First-principles data

rhombohedral Sc4MgHf2 (R-3m, no. 166) by r2SCAN meta-GGA => Sc 3d PDOS at E_F (states/eV/Sc atom) 0.75, Hf 5d PDOS at E_F (states/eV/Hf atom) 0.71
hexagonal Y2Au3Zn6 (P-62m, no. 189) by r2SCAN meta-GGA => Y 4d PDOS at E_F (states/eV/Y atom) 1.09, Au 5d PDOS at E_F (states/eV/Au atom) 0.077, Zn 3d PDOS at E_F (states/eV/Zn atom) 0.008
HfNiAl2 (P4/mmm) by r2SCAN meta-GGA => Hf 5d PDOS at E_F (states/eV/Hf atom) 0.70, Ni 3d PDOS at E_F (states/eV/Ni atom) 0.33, Al 3p PDOS at E_F (states/eV/Al atom) 0.18
Ba2ScZrSe6 (Fm-3m) by r²SCAN+rVV10 => Ba 5d PDOS at E_F (states/eV/Ba atom) 0.076, Sc 3d PDOS at E_F (states/eV/Sc atom) 0.009, Zr 4d PDOS at E_F (states/eV/Zr atom) 0.012, Se 4p PDOS at E_F (states/eV/Se atom) 0.56
Sc6PtZn5 (Cmmm) by r2SCAN meta-GGA => Sc 3d PDOS at E_F (states/eV/Sc atom) 0.93, Pt 5d PDOS at E_F (states/eV/Pt atom) 0.13, Zn 3d PDOS at E_F (states/eV/Zn atom) 0.017
Sc2Ni2Zn (Immm) by r2SCAN meta-GGA => Sc 3d PDOS at E_F (states/eV/Sc atom) 0.71, Ni 3d PDOS at E_F (states/eV/Ni atom) 0.30, Zn 3d PDOS at E_F (states/eV/Zn atom) 0.012
Mn3Pd4Ge (I4/mmm) by r2SCAN meta-GGA => Mn 3d PDOS at E_F (states/eV/Mn atom) 0.17, Pd 4d PDOS at E_F (states/eV/Pd atom) 0.20, Ge 4s PDOS at E_F (states/eV/Ge atom) 0.036, Ge 4p PDOS at E_F (states/eV/Ge atom) 0.61
orthorhombic Ru5Ir3 (Pmm2, no. 25) by r2SCAN meta-GGA => Ru 4d PDOS at E_F (states/eV/Ru atom) 0.74, Ir 5d PDOS at E_F (states/eV/Ir atom) 0.76
rhombohedral CePa3Se8 (R-3m, no. 166) by r²SCAN+rVV10 => Ce 5d PDOS at E_F (states/eV/Ce atom) 0.021, Ce 4f PDOS at E_F (states/eV/Ce atom) 2.05, Pa 6d PDOS at E_F (states/eV/Pa atom) 0.041, Pa 5f PDOS at E_F (states/eV/Pa atom) 1.02, Se 4p PDOS at E_F (states/eV/Se atom) 0.027
orthorhombic Hf4MnGa3 (Pmm2, no. 25) by r2SCAN meta-GGA => Hf 5d PDOS at E_F (states/eV/Hf atom) 0.81, Mn 3d PDOS at E_F (states/eV/Mn atom) 0.56, Ga 4s PDOS at E_F (states/eV/Ga atom) 0.008, Ga 4p PDOS at E_F (states/eV/Ga atom) 0.19
Ti3Pt (Pm-3n) by r2SCAN meta-GGA => Ti 3d PDOS at E_F (states/eV/Ti atom) 0.76, Pt 5d PDOS at E_F (states/eV/Pt atom) 0.16
monoclinic Pd2Ag3Au4 (C2/m, no. 12) by r2SCAN meta-GGA => Pd 4d PDOS at E_F (states/eV/Pd atom) 0.27, Ag 4d PDOS at E_F (states/eV/Ag atom) 0.046, Au 5d PDOS at E_F (states/eV/Au atom) 0.079
tetragonal Y2ScPt4Ga3 (P-4m2, no. 115) by r2SCAN meta-GGA => Y 4d PDOS at E_F (states/eV/Y atom) 0.89, Sc 3d PDOS at E_F (states/eV/Sc atom) 0.80, Pt 5d PDOS at E_F (states/eV/Pt atom) 0.20, Ga 4s PDOS at E_F (states/eV/Ga atom) 0.037, Ga 4p PDOS at E_F (states/eV/Ga atom) 0.47
tetragonal LaCoP2 (P4/nmm, no. 129) by r2SCAN meta-GGA => La 5d PDOS at E_F (states/eV/La atom) 0.36, La 4f PDOS at E_F (states/eV/La atom) 0.072, Co 3d PDOS at E_F (states/eV/Co atom) 0.63, P 3p PDOS at E_F (states/eV/P atom) 0.19
monoclinic TiTe3 (P21/m, no. 11) by r²SCAN+rVV10 => Ti 3d PDOS at E_F (states/eV/Ti atom) 0.39, Te 5s PDOS at E_F (states/eV/Te atom) 0.015, Te 5p PDOS at E_F (states/eV/Te atom) 0.29
MgPtZn2 (Pmmn) by r2SCAN meta-GGA => Pt 5d PDOS at E_F (states/eV/Pt atom) 0.19, Zn 3d PDOS at E_F (states/eV/Zn atom) 0.006
orthorhombic Cu8Au4In (Pmm2, no. 25) by r2SCAN meta-GGA => Cu 3d PDOS at E_F (states/eV/Cu atom) 0.10, Au 5d PDOS at E_F (states/eV/Au atom) 0.097, In 5s PDOS at E_F (states/eV/In atom) 0.087, In 5p PDOS at E_F (states/eV/In atom) 0.44
monoclinic TaNi2Te2S (P21/m, no. 11) by r²SCAN+rVV10 => Ni 3d PDOS at E_F (states/eV/Ni atom) 0.77, Ta 5d PDOS at E_F (states/eV/Ta atom) 0.33, Te 5s PDOS at E_F (states/eV/Te atom) 0.007, Te 5p PDOS at E_F (states/eV/Te atom) 0.34, S 3p PDOS at E_F (states/eV/S atom) 0.37
monoclinic Y3RhTe (P21/m, no. 11) by r²SCAN+rVV10 => Y 4d PDOS at E_F (states/eV/Y atom) 0.81, Rh 4d PDOS at E_F (states/eV/Rh atom) 0.18, Te 5s PDOS at E_F (states/eV/Te atom) 0.017, Te 5p PDOS at E_F (states/eV/Te atom) 0.090
orthorhombic NbVAl (Imma, no. 74) by r2SCAN meta-GGA => Nb 4d PDOS at E_F (states/eV/Nb atom) 1.00, V 3d PDOS at E_F (states/eV/V atom) 0.81, Al 3p PDOS at E_F (states/eV/Al atom) 0.15
CaY2As2 (P4/mbm) by r2SCAN meta-GGA => Ca 3d PDOS at E_F (states/eV/Ca atom) 0.15, Y 4d PDOS at E_F (states/eV/Y atom) 0.26, As 4s PDOS at E_F (states/eV/As atom) 0.002, As 4p PDOS at E_F (states/eV/As atom) 0.028
trigonal Ba3Lu2OsO9 (P-3m1, no. 164) by r2SCAN meta-GGA => Ba 5d PDOS at E_F (states/eV/Ba atom) 0.075, Lu 5d PDOS at E_F (states/eV/Lu atom) 0.032, Lu 4f PDOS at E_F (states/eV/Lu atom) 0.034, Os 5d PDOS at E_F (states/eV/Os atom) 2.66, O 2p PDOS at E_F (states/eV/O atom) 0.32
cubic Y6ScTe8 (Fm-3m, no. 225) by r²SCAN+rVV10 => Y 4d PDOS at E_F (states/eV/Y atom) 0.70, Sc 3d PDOS at E_F (states/eV/Sc atom) 1.73, Te 5s PDOS at E_F (states/eV/Te atom) 0.004, Te 5p PDOS at E_F (states/eV/Te atom) 0.066
rhombohedral Li(O2)4 (R-3m, no. 166) by r²SCAN+rVV10 => O 2p PDOS at E_F (states/eV/O atom) 0.029